Simulation summary

formula  symmetry  system  method  atomic volume [Å^3/atom]
Ga2AsSb  P3m1  +1% biaxial strain in the (0001) plane  PBE  27.3
KLaSn2O6 (potassium lanthanum tin oxide)  P4/mmm, tetragonal  (001) biaxial strain, ε = +1.6%  PBEsol  13.6